Calculated properties

According to transition-state theory on rev-vdW-DF2//r2SCAN+rVV10 (no better than guessing on published processes), the initial uptake of tricarbonyl(cycloheptatriene)molybdenum after the inhibitor (dimethylamino)trimethylsilane (100 Pa; a layer with a one-molecule gap in each cell wherever it stays) on bare TiN(100) versus amorphous SiO2 with 4.1 OH per nm² (precursor at 10 Pa) (remark: this method missed its lab check on sticking probabilities; first steps on ideal surfaces, not a film's selectivity; one patch of a glass that a learned potential made; the limits are for a further step that takes 1 s or no time; the slab has a lower form; this approach missed its lab check on selectivity; uptake on SiO2 is rough; uptake on TiN(100) may be too high) has a lower bound on log₁₀(r_TiN(100)/r_SiO2) at 150 °C of 14.4, a lower bound on log₁₀(r_TiN(100)/r_SiO2) at 250 °C of 11.0, an upper estimate of the log10 relative uptake rate, TiN (100) versus SiO2, at 150 °C of 19.9 and an upper estimate of the log10 relative uptake rate, TiN (100) versus SiO2, at 250 °C of 19.5.